Simulation summary

Ba$_2$ZrHfO$_6$ (space group No. 123), P4mm symmetry prior to optimization by MACE-MPA-0 (machine-learned potential) -> volume per atom 15.1 Å³ per atom
Li$_2$Ag (space group No. 191) by r²SCAN (remark: without LO-TO splitting) -> highest Γ-point phonon frequency 397 1/cm
NaLi3H4 (space group Pmmm), -1.5% biaxial strain in the (100) plane by PBE -> hole effective mass m$_h$* harmonically averaged over directions 0.668 m₀, total energy per atom referenced to zero strain 1.480 meV/atom, mean in-plane stress (negative in compression) -1.375 GPa
rock-salt MgSe (space group Fm-3m) by PBE0 -> calculated band-gap energy 3.40 eV [expt.: MgSe (zinc blende, F-43m): band gap = 4.05 eV (300 K)]